DFT results

* Sn3Zr2S5Se5 in P3m1, neutral selenium monovacancy (V_Se) (site 1 of 5), 45-atom cell: r²SCAN0 calculated largest spacing between adjacent energy levels near the Fermi level 1.668 eV, calculated energy separation between the highest filled and lowest empty states 1.668 eV
* In5Al2P4Sb3 in Cm, neutral Sb vacancy (next to 4 In), 42-atom cell: HSE06 calculated largest spacing between adjacent energy levels near the Fermi level 0.382 eV, calculated energy separation between the highest filled and lowest empty states 0.000 eV
* HfSi2O6 in C2/c, silicon-site tin (Sn_Si), 12.5% Sn: r2SCAN calculated largest spacing between adjacent energy levels near the Fermi level 4.989 eV, calculated energy separation between the highest filled and lowest empty states 4.989 eV
* α-BeO, beryllium-site platinum (Pt_Be), 1 in 18: HSE06 calculated largest spacing between adjacent energy levels near the Fermi level 2.299 eV, calculated energy separation between the highest filled and lowest empty states 2.280 eV, net magnetic moment of the simulation cell (spin only) 2 μ_B [experimental value: undoped BeO (P63mc): band gap 10.5 eV]